Formula	Symmetry	Case	Functional	Remark	Result
(10-10) AgLaMg surface	No. 189	outermost layer La, subsurface Ag	r2SCAN	-	E_surf 1.04 J m-2
La3BiO7	Cmcm	(011) surface, ending in 2 O over O and 2 O	r2SCAN	-	E_surf 0.94 J m-2
(20-1) P2V surface	No. 12	outermost layer P, subsurface P and V	r2SCAN	-	electron work function 5.00 eV
NiPt3Si4	No. 11	dilute solid solution of gallium	r2SCAN	it replaces Si	E_sol at the solubility limit -0.07 eV; solute misfit volume 1.0 Å³ per solute atom
Mo2O7Zn	No. 4	Co_Zn	HSE06	-	(0/1+) charge transition level above the VBM 1.52 eV; (0/1+) charge transition level below the CBM 3.34 eV; (1-/0) charge transition level above the VBM 4.81 eV; (1-/0) charge transition level below the CBM 0.04 eV
(100) Sb2SrZn surface	No. 62	outermost layer a half-occupied layer of Sr, subsurface Sb	r2SCAN+rVV10	-	electron work function 2.52 eV
CsO8P2Sb	No. 147	Ge_Sb	r2SCAN with HSE06 band edges	further charges may be stable	(1-/0) charge transition level above the VBM 2.12 eV; (1-/0) charge transition level below the CBM 3.12 eV
(112) Mg8PdRh2 surface	No. 12	outermost layer Mg, subsurface Mg6Rh2Pd	r2SCAN	-	half the trace of the surface stress tensor (tensile positive) 0.9 N/m
Ni3Ti-type Pd3Ti	-	dilute solid solution of vanadium	r2SCAN	it replaces Ti	E_sol at the solubility limit -0.11 eV; solute misfit volume 0.3 Å³ per solute atom; solute magnetic moment 2.1 μ_B
Ba2Ga6O11	Pnnm	Si on Ga's site, site 8h at 0.11 0.29 0.21	DD-RSH-CAM	-	(0/1+) charge transition level above the VBM 6.24 eV; (0/1+) charge transition level below the CBM 0.03 eV
(001) Ir3Rh surface	No. 139	outermost layer 2 Ir, subsurface RhIr and, on the other side, outermost layer RhIr, subsurface 2 Ir	r2SCAN	-	γ_avg 3.08 J m-2; average tensile surface stress (τ11 + τ22)/2 3.2 N/m
β-AgO3V	No. 8	Va_O, site at 0.43 0 0.85, multiplicity 2, Wyckoff letter a	r2SCAN with HSE06 band edges	-	photoluminescence linewidth at 300 K for recombination of a valence-band hole with the defect in charge state +1 0.48 eV
Heusler Ni2MnSb	Fm-3m	(100) surface, ending in half a plane of MnSb over 2 Ni	r2SCAN	-	perpendicular relaxation of the outermost antimony atoms away from the slab's central plane -0.08 angstrom; perpendicular relaxation of the outermost manganese atoms away from the slab's central plane -0.20 angstrom
monoclinic O2Zr	No. 14	C_O-Ge_Zr associate	HSE06	some electrons of C_O–Ge_Zr(-4) may be the host's own	complex binding energy for (C_O-Ge_Zr)^{4-} from C_O^{2-} + Ge_Zr^{2-} (positive if bound) -0.82 eV
(001) CaLa2O4 surface	No. 62	outermost layer O, subsurface O and Ca, from the bulk band edges	r2SCAN	-	IP 5.31 eV
1T-S2Ti	-	H_i, under the most favorable growth conditions for the defect	r2SCAN+rVV10 with HSE06 band edges	-	defect formation energy at mid-gap 0.73 eV